First-principles data

When an O atom (neighbours Zn at 1.97 Å (which has 3 O), In at 2.15 Å (6 O), In at 2.15 Å (6 O), In at 2.31 Å (6 O); 2.7 Å from the defect) at interstitial H (charge -1; as H on metal; nearest metals Zn at 1.7 Å, In at 2.1 Å, In at 2.2 Å, In at 3.0 Å and In at 3.0 Å) in In-Zn-O in the amorphous phase (In:Zn at. ratio 2:1) is calculated with r²SCAN (remark: such values missed their lab check; a learned potential made the glass; usually not the lowest form at this charge), the ¹⁷O NMR quadrupolar coupling parameter C_Q is 2.89 MHz and the quadrupolar asymmetry parameter η_Q is 0.38. We ran PBEsol ΔSCF on r²SCAN+rVV10 geometries on a surface Ru atom (bonded to 2 H and 9 Ru, and to C of the adsorbate; 0.1 Å above the adsorbate-free surface's top heavy atom) beside intact adsorbed C2H2 on Ru(0001) surface with a monolayer of hydrogen adsorbed at fcc hollow sites (coverage 0.99 per nm²) (remark: at best metastable, as a reacted form is lower; a bond of the surface opens) and found that its Ru 3d5/2 core-level binding energy (CLBE, Fermi-level reference, aligned to one measured peak) is 279.96 eV and its Ru 3d5/2 chemical shift referenced to the substrate's own Ru 3d5/2 line is -0.03 eV. We ran r²SCAN on C on O's site next to a vacancy of O in alpha-quartz SiO2 (P3221) (net spin 0 μB at charge +2 and 1 μB at charge +1) (remark: an unsure charge correction; such values missed their lab check) and found that its energy released on relaxing charge state +2 from the equilibrium geometry of charge state +1 to its own is 0.91 eV, its HR factor, q = +2, starting at the q = +1 geometry is 22, its energy of the effective phonon mode at charge +2, 1D configuration coordinate for the +2/+1 transition is 29 meV, its energy released on relaxing charge state +1 from the equilibrium geometry of charge state +2 to its own is 1.18 eV, its HR factor, q = +1, starting at the q = +2 geometry is 27 and its energy of the effective phonon mode at charge +1, 1D configuration coordinate for the +2/+1 transition is 35 meV. When the post-reaction complex of the gas-phase protolysis HfH2Cl2 + H2 → HfH3Cl + HCl (singlet) is calculated with PW6B95-D3(BJ)//ωB97X-D3(BJ) (remark: not checked against measurements), the enthalpy at 298 K with respect to the infinitely separated reactants is 182.7 kJ/mol. We ran LDA on the antipolar Pbca phase of HfO2 with La substituted on 6.25% of the cation sites and 1.56% of the O sites vacant for charge compensation (clamped to the polar phase's (111) plane at +3% biaxial strain, in its own lowest orientation, one quasi-random Hf30La2O63 cell) (remark: not checked against measurements) and found that its energy relative to the polar orthorhombic Pca2_1 film is -15.0 meV per formula unit. We ran ωB97M-V/C-PCM//B3LYP-D4 on the water-mediated scission of the Si–O bond in the silicon model cluster Si(SiH3)3–OH in the aqueous phase (3 further explicit waters, in pure water, an alternative to the lowest path found, associative path) (remark: this method missed its lab check) and found that its overall free-energy barrier ΔG‡ (25 °C, largest climb from the reactants or any earlier minimum) is 110.9 kJ/mol. We ran LAK on r²SCAN geometries on an O atom (bonded to 1 In, 1 Ga and 1 Zn; to 2 In, 1 Ga and 1 Zn without the defect; 2.51 Å from the defect) at an O vacancy (charge +2; the missing O was bonded to 1 Ga and 3 Zn; nearest metals Zn at 2.2 Å, Ga at 2.2 Å, Zn at 2.2 Å, Zn at 2.6 Å and Ga at 3.2 Å) in amorphous In-Ga-Zn oxide (In:Ga:Zn = 2:1:3) (remark: such values missed their lab check; a learned potential made the glass; includes a lasting rearrangement of the glass) and found that its ¹⁷O NMR quadrupolar coupling parameter C_Q is -2.99 MHz. We ran HSE06 at r²SCAN's lattice on a strontium–nitrogen defect pair (SrHf–NO) in HfO2 (hafnium oxide) (Pca21) (charge +1, at a 3-fold site of O, C1 symmetry) (remark: the structure may be metastable in r2SCAN) and found that its interatomic distance d_N–O from the defect N, averaged over 2 adjacent O atoms is 1.445 Å. When a Zn atom (bonded to 4 O; 3.21 Å from the defect) at interstitial H (charge -1; as H on metal; nearest metals Zn at 1.7 Å, Zn at 1.8 Å, Zn at 2.9 Å, Zn at 2.9 Å and In at 3.1 Å) in amorphous In-Ga-Zn-O (In:Ga:Zn = 5:1:6) is calculated with LAK on r²SCAN geometries (remark: such values missed their lab check; a learned potential made the glass; usually not the lowest form at this charge), the ⁶⁷Zn quadrupolar coupling constant C_Q is 24.0 MHz. When Si on the C sublattice at the Si-terminated core of the 30° basal-plane Shockley partial in SiC (P63mc) (4H polytype, Burgers vector 1/3⟨1-100⟩, line along ⟨11-20⟩, glide plane (0001), core structure: glide set, with its core atoms paired along the line, one defect per 12.3 Å of line) is calculated with HSE06 on r²SCAN geometries (remark: the same calculation in r2SCAN missed its lab check in Si), the dislocation binding energy of the defect with charge 0, positive if attractive is 1.41 eV. When substitutional nickel on the yttrium site (NiY) in C-type Y2O3 (on the Y site with 6 O neighbours at a mean 2.28 Å, net spin 1 μB at charge -2 and 0 μB at charge -3, in a metastable form at charge -2) is calculated with DD-r²SCAN (remark: it has rearranged away from the named sites), the charge-state transition level (2-/3-) referenced to the VBM is 6.27 eV and the charge-state transition level (2-/3-) under the CBM is 0.55 eV. We ran r²SCAN+rVV10 on one N2 molecule on free-standing monolayer 1H-WS2 with two S vacancies on opposite faces, placed as close as they can be (dissociated and chemisorbed) (remark: one such state, which may not be the lowest) and found that its distance between the center of mass and the sheet midplane is 0.00 Å, its lateral offset d_∥ of the centre of mass relative to the defect centre is 0.00 Å, its Bader charge of the molecule's atoms together is -1.85 e, its shortest contact distance d_min from N in the molecule to W in the sheet is 2.04 Å, its N-N distance between the molecule's formerly bonded atoms is 1.571 Å and its maximum atomic displacement Δr_max within the membrane is 0.25 Å. When a vacancy–phosphorus defect pair (VN–PSi) in β-Si3N4 (on the N site with 3 Si neighbours at a mean 1.74 Å, net spin 1 μB at charge +1 and 0 μB at charge 0) is calculated with DD-r²SCAN (remark: one charge is never the lowest (negative U); such values missed their lab check), the energy released on relaxing charge state +1 from the equilibrium geometry of charge state 0 to its own is 0.93 eV, the HR factor, q = +1, starting at the q = 0 geometry is 19, the energy of the effective phonon mode at charge +1, 1D configuration coordinate for the +1/0 transition is 43 meV, the energy released on relaxing charge state 0 from the equilibrium geometry of charge state +1 to its own is 1.07 eV, the HR factor, q = 0, starting at the q = +1 geometry is 18 and the energy of the effective phonon mode at charge 0, 1D configuration coordinate for the +1/0 transition is 52 meV. When a hydrogen–hafnium defect pair (H_i–Hf_La) in hexagonal La2O3 (P-3m1) (charge +2, C1 symmetry, local vibrational mode: the 2nd highest of 3 found about its light atoms, a bend or wag of H across its bond to O) is calculated with PBEsol at r²SCAN's lattice, the harm. freq. is 1093 cm⁻¹. When the gas-phase ion-pair formation e⁻ + Al(CH2SiMe3)Cl2 → Al(CH2SiMe3)Cl⁺ (rearranged) + Cl⁻ + e⁻ is calculated with CCSD(T)//ωB97X-D3(BJ) (remark: not checked against measurements), the thermochemical threshold at 0 K is 7.90 eV. When H interstitial in low-density amorphous InGaZnO4 (4.75 g/cm³) (168-atom sample no. 2) is calculated with r²SCAN + transition-state theory (remark: a learned potential made the glass; not checked against measurements), the D(H⁺)/D(D⁺) at 100 °C is 3.6 and the D(H⁺)/D(D⁺) at 200 °C is 2.8. We ran ωB97M-V/SMD//B3LYP-D4 on the aqueous cleavage of the Si-N bond of Si(NH2)3-NHSiH3 (a cluster model of silicon nitride) by HF with H3PO4 (3 further explicit waters, etchant at 1 mol/L, its parts already together, associative path) (remark: this method missed its lab check) and found that its apparent electronic barrier of the third transition state from the separated reactants, Si-O forms and H transfer is -143.9 kJ/mol and its electronic energy of the adduct (third intermediate) referenced to the infinitely separated reactants is -225.0 kJ/mol. We ran HISS on a Ge dangling bond (backed by three Si) near the interface of SiO2 on relaxed Si0.75Ge0.25(001) (0.5 Å into the Si0.75Ge0.25 from interface 2, total charge 0, reaction: Ge• + HF → Ge-F + H) (remark: one path at one site in one model; the released atom ends up bonded, not free; not checked against measurements) and found that its forward reaction barrier is 1.46 eV. We ran HSE06 on a •N=Si2 center near the Si3N4 interface with polar GaN surfaces (2.7 Å into the amorphous Si3N4 from interface 1, the Ga face, (0001), of GaN against Si3N4) (remark: one site in one model; shallow levels aren't counted; the carrier is trapped on other atoms nearby) and found that its stable defect charge at E_F − E_V = 0, with E_V that of GaN is 1 e and its favored charge state under n-type-limit conditions, E_F = E_C of GaN is -1 e. When a sulfur–carbon defect pair (SN–CN) in wurtzite AlN (P63mc) (charge +1, spin 1/2, about Cs symmetry, nucleus: N with 4 Al at 1.87 to 1.90 Å, 3.07 Å from the atom with the most spin, mean of 2 alike) is calculated with r²SCAN on HSE06 geometries (remark: in a test radical the isotropic part was over 25% off the all-electron value), the a_iso(¹⁴N) is 6.12 MHz and the ¹⁴N anisotropic hyperfine constant b (A∥ = a + 2b) is 2.49 MHz. When the protolysis reaction YCl3(g) + (CH3)2NNH2(g) → Y(CH3N(CH3)NH)Cl2(g) + HCl(g) is calculated with ωB97X-D3(BJ), the Δ_rS(298 K, 1 bar) is -24.3 J/(mol K) and the ΔZPE_rxn is -14.1 kJ/mol. We ran PW6B95-D3(BJ)//ωB97X-D3(BJ) on Co(acac)2(g) + O(g) → Co(CH3C(O)CHC(CH2)O)(acac)(g) + OH(g) (acac: acetylacetonate) (remark: the same calculation in ωB97M-V missed its lab check on transition metals' reaction enthalpies) and found that its enthalpy of reaction at 298 K is -40.3 kJ/mol. When a gallium–boron defect pair (GaAs–BGa) in cubic GaAs (charge -1, spin 1/2, about Cs symmetry, nucleus: As with 4 Ga at 2.45 to 2.51 Å, 3.95 Å from the atom with the most spin, mean of 2 alike) is calculated with PBEsol on HSE06 geometries (remark: the isotropic part lacks core polarization; in a test radical the isotropic part was over 25% off the all-electron value), the Fermi contact hyperfine constant of ⁷⁵As is 83.3 MHz and the ⁷⁵As anisotropic hyperfine constant b (A∥ = a + 2b) is 25.3 MHz. We ran r²SCAN+rVV10 on rutile TiO2 with 3 Ta for Ti and 1 Li for Ti in 16 formula units (lowest arrangement found, stress-free, space group Cm, the ideal rutile cell's axes a ≤ b) (remark: not checked against measurements; the rutile cell can't hold a distortion that may lower it) and found that its lattice parameter along the a axis is 4.624 Å, its cell length b is 4.624 Å, its lattice parameter c is 2.970 Å and its V per formula unit is 31.76 Å3.